Simulation summary

rev-vdW-DF2 predicts that RuO3(OH)* → RuO3* + OH* on Ru(0001) (remark: this method puts whole depositions too far uphill) has a reaction energy (each species adsorbed separately) of -0.39 eV.
rev-vdW-DF2//r2SCAN+rVV10 gives the reaction Cl* + H* → HCl(g) (recombinative desorption) at the two atoms of one dimer (Ge-Cl and Ge-H) on otherwise clean Si(001)-2×1, with its top three layers of Ge (2.36 nm² simulation cell) (remark: not checked against measurements) a reaction energy (to the separated products) of 1.53 eV, a reaction energy (to the adsorbed products, before desorption) of 1.53 eV and a desorption energy of the gaseous product of 0.00 eV.